Task: estimate the SevenNet-l3i5 (machine-learned potential) result for neutral V_Ru in FeRu2HfC [P4/mmm] (30-atom cell, from the pure elements).
Answer: defect formation energy 1.89 eV

Task: estimate the PBEsol result for neutral V_P in Ca3AsP2 [P-62m] (36-atom cell, from the pure elements) (remark: doubtful).
Answer: defect formation energy 2.01 eV

Task: estimate the r2SCAN result for a neutral Fe-on-Nb antisite (12-fold site) in Nb5Fe4Si4 [I4/m] (26-atom cell, from the pure elements) (remark: doubtful: the cells may be in different spin or electronic states, so their differences needn't come from the stated change).
Answer: defect formation energy -0.72 eV

Task: estimate the HSE06 result for neutral O_i in AgYNa2I6 [R3] (30-atom cell, from the pure elements) (remark: doubtful: it includes the strain energy of another functional's geometry).
Answer: defect formation energy -0.35 eV

Q: What does r2SCAN give for neutral V_Ni (site 2 of 2) in Ni2Nb [P6_3/mmc] (36-atom cell, Ni-rich)?
A: The defect formation energy is 2.09 eV.

Task: estimate the PBEsol result for a neutral Ba interstitial in Ba4SbS2 [P21/m] (28-atom cell, from the pure elements).
Answer: defect formation energy 1.93 eV

Q: What does HSE06 give for a neutral Ge vacancy (site 6 of 6) in Sn2Ge6Se7Te [Pm] (32-atom cell, from the pure elements) (remark: doubtful: it includes the strain energy of another functional's geometry)?
A: The defect formation energy is 1.53 eV.

Q: What does PBEsol give for neutral V_Mn (4-fold site) in Mn3B2 [P4/mbm] (40-atom cell, Mn-rich)?
A: The defect formation energy is 1.95 eV.

Task: estimate the HSE06 result for neutral V_Ga (next to 2 P and 2 Sb) in Al4Ga3P3Sb4 [Cm] (42-atom cell, from the pure elements) (remark: doubtful: it includes the strain energy of another functional's geometry).
Answer: defect formation energy 3.19 eV

Q: What does LDA give for neutral V_Ru (site 1 of 4) in Al5Ru7Nb2 [P2/m] (28-atom cell, from the pure elements) (remark: doubtful: it includes the strain energy of another functional's geometry)?
A: The defect formation energy is 1.83 eV.

Q: What does PBEsol give for neutral Si_Ge in In2GeSiO7 [Cm] (44-atom cell, from the pure elements)?
A: The defect formation energy is -3.45 eV.

Q: What does r2SCAN give for neutral Hf_Re (next to 6 Hf and 6 Re) in Re4Hf9O3 [P6_3/mmc] (32-atom cell, from the pure elements)?
A: The defect formation energy is 0.38 eV.

Q: What does PBEsol give for neutral V_Mg in Al2HfMg [P4/mmm] (32-atom cell, from the pure elements) (remark: doubtful)?
A: The defect formation energy is 1.30 eV.

Task: estimate the r2SCAN+SOC result for neutral V_N (next to 3 Hf and 1 Ti) in ordered Hf0.5Ti0.5N [R3m] (28-atom cell, from the pure elements) (remark: doubtful: it includes the strain energy of another functional's geometry).
Answer: defect formation energy 3.89 eV

Task: estimate the PBEsol result for neutral Ba_i in GaPt3Ba2 [Pmm2] (24-atom cell, from the pure elements).
Answer: defect formation energy 1.26 eV

Task: estimate the PBEsol result for a neutral Si vacancy (site 2 of 2) in TaTi3Si2Ge2 [Pmm2] (32-atom cell, from the pure elements).
Answer: defect formation energy 2.44 eV